First-principles data

compound	system	theory	remark	reactive chemisorption energy, gas-phase reference (negative = exothermic) [eV]
SiCl4 adsorbed on GaN(10-10) with one NH2 on each top Ga and one H on each top N	coverage 1.01 per nm², reacted: split into SiNH2Cl3 (with NH2 from the surface, unbound) and Cl (on Ga), 1 Si-Cl bond opened	r2SCAN+rVV10	not checked against measurements; other products may be lower	-1.53
trifluoroacetylacetone (enol) adsorbed on Si(100)-(2×1), with one OH and one H on each dimer, and every OH on the same side of the row	coverage 0.85 per nm², reacted: 1 of its O on 1 Si, 1 of its C on 1 Si, inserted into a surface bond, and in the surface 1 Si-Si bond opened	HSE06-D3//r2SCAN+rVV10	not checked against measurements; other products may be lower	-1.18
O3 adsorbed at the bare (001) face of monoclinic HfO2	coverage 0.95 per nm², reacted: split into O2 (on Hf) and O (on Hf and O), 1 O-O bond opened	HSE06-D3//r2SCAN+rVV10	the surface is metastable, as it has a lower form; other products may be lower	-1.49
F2 on a distorted clean cubic TaN(100) surface	coverage 0.65 per nm², reacted: split into 2 × F (on Ta), 1 F-F bond opened	RPBE	the same calculation in r2SCAN+rVV10 missed its lab check; the thin slab distorts; the surface is metastable, as it has a lower form	-8.93
acetic acid adsorbed on bare monoclinic ZrO2(-111)	coverage 0.75 per nm², reacted: split into C2H3O2 (on Zr) and H (on O), 1 O-H bond opened	rev-vdW-DF2//r2SCAN+rVV10	other products may be lower	-2.46
W(CO)6 adsorbed on the Mo(110)(2×1)-O surface with O in threefold hollows at 1/2 ML	coverage 0.89 per nm², reacted: split into WC5O5 (on Mo and O) and CO (on Mo), 1 W-C bond opened	vdW-DF2	not checked against measurements; other products may be lower	-0.49
SOCl2 on the bare TiN(100) surface	coverage 0.86 per nm², reacted: split into SO (on Ti) and 2 × Cl (on Ti), 2 S-Cl bonds opened	rev-vdW-DF2	the same calculation in r2SCAN+rVV10 missed its lab check; other products may be lower	-5.43
AlMe2Cl adsorbed on AlN(0001), with three F for every four top Al atoms	coverage 1.00 per nm², reacted: split into AlC2H6 (on Al and F) and Cl (on Al), 1 Al-Cl bond opened	ωB97M-V//r2SCAN+rVV10	not checked against measurements; the slab has an unscreened polarization field; counts from the monomer, though the vapour can be largely dimers; other products may be lower	-3.77
MgCp2 adsorbed on dried amorphous SiO2, with strained, exposed Si and 1.4 free OH per nm²	coverage 0.69 per nm², reacted: split into MgC5H5 (on O) and C5H5 (on Si), 5 Mg-C bonds opened	HSE06-D3//r2SCAN+rVV10	the same calculation in r2SCAN+rVV10 missed its lab check; one small patch, and a learned potential made the glass; the surface is metastable, as it has a lower form; other products may be lower	-2.65
Cl2 on the bare RuAl(110) surface	coverage 1.00 per nm², reacted: split into 2 × Cl (on Al and Ru), 1 Cl-Cl bond opened	vdW-DF2	the same calculation in r2SCAN+rVV10 missed its lab check	-4.09
MeSO3H adsorbed on hydroxylated α-Al2O3(0001), with 15.3 bridging OH per nm²	coverage 0.73 per nm², reacted: split into CH3SO3 (unbound) and H (on O), 1 O-H bond opened	RPBE-D3//r2SCAN+rVV10	not checked against measurements; other products may be lower	-1.43
adsorbed H2S on fluorinated bixbyite-phase Y2O3(111) with a bridging F density of 3.1 nm⁻²	coverage 0.52 per nm², reacted: split into SH (on Y) and H (on O), 1 S-H bond opened	RPBE-D3//r2SCAN+rVV10	not checked against measurements; other products may be lower	-1.59